Computed values

G0W0@ωB97X-D3(BJ)//ωB97X-D3(BJ) predicts that gaseous FeBr (name: iron monobromide) (remark: not checked against measurements; a ground state's spin is unsure) has a binding energy of occupied level 7 (counted from the highest, with levels of like energy grouped) of 13.4 eV, a binding energy of occupied level 8 (counted from the highest, with levels of like energy grouped) of 14.5 eV, a binding energy of occupied level 9 (counted from the highest, with levels of like energy grouped) of 15.1 eV and a binding energy of occupied level 10 (counted from the highest, with levels of like energy grouped) of 23.2 eV.

G0W0@ωB97X-D3(BJ)//ωB97X-D3(BJ) gives gaseous CN (name: cyano radical) (remark: not checked against measurements) a binding energy of occupied level 7 (counted from the highest, with levels of like energy grouped) of 30.0 eV.

G0W0@ωB97X-D3(BJ)//ωB97X-D3(BJ) predicts that gaseous TaCl2I (name: dichloroiodotantalum) (remark: not checked against measurements; a ground state's spin is unsure) has a binding energy of occupied level 7 (counted from the highest, with levels of like energy grouped) of 12.9 eV, a binding energy of occupied level 8 (counted from the highest, with levels of like energy grouped) of 13.5 eV, a binding energy of occupied level 9 (counted from the highest, with levels of like energy grouped) of 14.4 eV, a binding energy of occupied level 10 (counted from the highest, with levels of like energy grouped) of 20.9 eV and a binding energy of occupied level 11 (counted from the highest, with levels of like energy grouped) of 25.2 eV.

G0W0@ωB97X-D3(BJ)//ωB97X-D3(BJ) gives gaseous P(CF3) (name: (trifluoromethyl)phosphorus) (remark: not checked against measurements) a binding energy of occupied level 7 (counted from the highest, with levels of like energy grouped) of 17.0 eV, a binding energy of occupied level 8 (counted from the highest, with levels of like energy grouped) of 17.9 eV, a binding energy of occupied level 9 (counted from the highest, with levels of like energy grouped) of 20.3 eV, a binding energy of occupied level 10 (counted from the highest, with levels of like energy grouped) of 20.9 eV, a binding energy of occupied level 11 (counted from the highest, with levels of like energy grouped) of 21.7 eV and a binding energy of occupied level 12 (counted from the highest, with levels of like energy grouped) of 23.9 eV.

G0W0@ωB97X-D3(BJ)//ωB97X-D3(BJ) gives gaseous S2Cl2 (name: disulfur dichloride) (remark: not checked against measurements) a binding energy of occupied level 7 (counted from the highest, with levels of like energy grouped) of 20.2 eV, a binding energy of occupied level 8 (counted from the highest, with levels of like energy grouped) of 24.1 eV, a binding energy of occupied level 9 (counted from the highest, with levels of like energy grouped) of 26.5 eV and a binding energy of occupied level 10 (counted from the highest, with levels of like energy grouped) of 27.6 eV.

G0W0@ωB97X-D3(BJ)//ωB97X-D3(BJ) gives gaseous Fe(CO)4 (name: tetracarbonyliron) (remark: not checked against measurements; a ground state's spin is unsure) a binding energy of occupied level 7 (counted from the highest, with levels of like energy grouped) of 14.7 eV, a binding energy of occupied level 8 (counted from the highest, with levels of like energy grouped) of 14.7 eV, a binding energy of occupied level 9 (counted from the highest, with levels of like energy grouped) of 14.9 eV, a binding energy of occupied level 10 (counted from the highest, with levels of like energy grouped) of 15.0 eV, a binding energy of occupied level 11 (counted from the highest, with levels of like energy grouped) of 15.9 eV and a binding energy of occupied level 12 (counted from the highest, with levels of like energy grouped) of 16.3 eV.

G0W0@ωB97X-D3(BJ)//ωB97X-D3(BJ) gives gaseous GeCl3I (name: trichloroiodogermane) a binding energy of occupied level 7 (counted from the highest, with levels of like energy grouped) of 14.6 eV and a binding energy of occupied level 8 (counted from the highest, with levels of like energy grouped) of 18.1 eV.

G0W0@ωB97X-D3(BJ)//ωB97X-D3(BJ) gives gaseous PdBr (name: palladium monobromide) (remark: not checked against measurements) a binding energy of occupied level 7 (counted from the highest, with levels of like energy grouped) of 11.8 eV, a binding energy of occupied level 8 (counted from the highest, with levels of like energy grouped) of 12.8 eV and a binding energy of occupied level 9 (counted from the highest, with levels of like energy grouped) of 22.6 eV.

G0W0@ωB97X-D3(BJ)//ωB97X-D3(BJ) predicts that gaseous MoCl4(NEt2) (name: tetrachloro(diethylamido)molybdenum) (remark: not checked against measurements) has a binding energy of occupied level 7 (counted from the highest, with levels of like energy grouped) of 10.9 eV, a binding energy of occupied level 8 (counted from the highest, with levels of like energy grouped) of 11.7 eV, a binding energy of occupied level 9 (counted from the highest, with levels of like energy grouped) of 11.9 eV, a binding energy of occupied level 10 (counted from the highest, with levels of like energy grouped) of 12.8 eV, a binding energy of occupied level 11 (counted from the highest, with levels of like energy grouped) of 13.0 eV and a binding energy of occupied level 12 (counted from the highest, with levels of like energy grouped) of 13.0 eV.

G0W0@ωB97X-D3(BJ)//ωB97X-D3(BJ) gives gaseous IrF2(OH) (name: difluoro(hydroxo)iridium) (remark: not checked against measurements) a binding energy of occupied level 7 (counted from the highest, with levels of like energy grouped) of 12.6 eV, a binding energy of occupied level 8 (counted from the highest, with levels of like energy grouped) of 13.7 eV, a binding energy of occupied level 9 (counted from the highest, with levels of like energy grouped) of 14.6 eV, a binding energy of occupied level 10 (counted from the highest, with levels of like energy grouped) of 14.8 eV, a binding energy of occupied level 11 (counted from the highest, with levels of like energy grouped) of 15.3 eV and a binding energy of occupied level 12 (counted from the highest, with levels of like energy grouped) of 15.4 eV.

G0W0@ωB97X-D3(BJ)//ωB97X-D3(BJ) gives gaseous ZrHF2 (name: difluorohydridozirconium) (remark: not checked against measurements) a binding energy of occupied level 7 (counted from the highest, with levels of like energy grouped) of 34.4 eV, a binding energy of occupied level 8 (counted from the highest, with levels of like energy grouped) of 35.5 eV, a binding energy of occupied level 9 (counted from the highest, with levels of like energy grouped) of 37.8 eV, a binding energy of occupied level 10 (counted from the highest, with levels of like energy grouped) of 38.8 eV, a binding energy of occupied level 11 (counted from the highest, with levels of like energy grouped) of 38.9 eV and a binding energy of occupied level 12 (counted from the highest, with levels of like energy grouped) of 39.9 eV.

G0W0@ωB97X-D3(BJ)//ωB97X-D3(BJ) gives gaseous SnH(NH2)2 (name: diamidohydridotin) (remark: not checked against measurements) a binding energy of occupied level 7 (counted from the highest, with levels of like energy grouped) of 12.2 eV, a binding energy of occupied level 8 (counted from the highest, with levels of like energy grouped) of 12.7 eV, a binding energy of occupied level 9 (counted from the highest, with levels of like energy grouped) of 16.0 eV, a binding energy of occupied level 10 (counted from the highest, with levels of like energy grouped) of 16.1 eV, a binding energy of occupied level 11 (counted from the highest, with levels of like energy grouped) of 16.2 eV and a binding energy of occupied level 12 (counted from the highest, with levels of like energy grouped) of 16.4 eV.

G0W0@ωB97X-D3(BJ)//ωB97X-D3(BJ) predicts that gaseous TiCl3(OMe) (name: trichloro(methoxo)titanium) (remark: not checked against measurements) has a binding energy of occupied level 7 (counted from the highest, with levels of like energy grouped) of 13.4 eV, a binding energy of occupied level 8 (counted from the highest, with levels of like energy grouped) of 16.7 eV, a binding energy of occupied level 9 (counted from the highest, with levels of like energy grouped) of 16.8 eV, a binding energy of occupied level 10 (counted from the highest, with levels of like energy grouped) of 23.2 eV, a binding energy of occupied level 11 (counted from the highest, with levels of like energy grouped) of 24.5 eV and a binding energy of occupied level 12 (counted from the highest, with levels of like energy grouped) of 31.5 eV.

G0W0@ωB97X-D3(BJ)//ωB97X-D3(BJ) predicts that gaseous Cu(CO) (name: carbonylcopper) (remark: not checked against measurements) has a binding energy of occupied level 7 (counted from the highest, with levels of like energy grouped) of 16.6 eV, a binding energy of occupied level 8 (counted from the highest, with levels of like energy grouped) of 19.6 eV and a binding energy of occupied level 9 (counted from the highest, with levels of like energy grouped) of 35.7 eV.